At the r²SCAN level, tetragonal SnHfBa2O6 (space group #139) shows a net moment of 0.00 μB per atom.